Simulation summary

| compound | system | method | remark | greatest depth of the He (below the host's highest atom, negative above it) [Å] | closest approach of the projectile to any W atom [Å] |
|---|---|---|---|---|---|
| uncovered W(100) substrate | one impact of a neutral 8 eV He atom, incident along the normal, on a line that passes 1.41 Å from W at the top and 1.74 Å from W at the top, slab at 0 K | r²SCAN molecular dynamics | one trajectory, not a mean | 0.12 | 1.43 |